cubic Eu2H6Ru(110) in Fm-3m (7.8 Å film) was studied in r2SCAN (remark: doubtful: it includes the strain energy of another functional's geometry), where its surface energy σ equals 0.83 J m⁻².